DFT-r2SCAN run on low-density amorphous structure of InGaZnO4 at 5.24 grams per cubic centimetre, 24 Zn atoms, pristine, quenched model 3 (remark: not checked against measurements; a learned potential made the glass) finished: standard deviation over atoms of the initial-state Zn 1s shift = 0.36 eV, lowest initial-state Zn 1s binding-energy shift (relative to their mean) = -0.87 eV, highest initial-state Zn 1s binding-energy shift (relative to their mean) = 0.80 eV
DFT-r2SCAN run on amorphous mixed oxide of indium, gallium and zinc in the atomic proportions 3:1:1, 14 Zn atoms, pristine, quenched model 3 (remark: not checked against measurements; a learned potential made the glass) finished: standard deviation over atoms of the initial-state Zn 1s shift = 0.24 eV, lowest initial-state Zn 1s binding-energy shift (relative to their mean) = -0.44 eV, highest initial-state Zn 1s binding-energy shift (relative to their mean) = 0.57 eV